With PBEsol, we obtain for Ge2In2STe4 (space group Cm) a formation energy of -0.15 eV per atom.

Calculations on Zn3S2Se (space group Cm) (uniaxial strain ε = -0.8% along [100]) with PBEsol yield a volume of 20.2 Å³ per atom.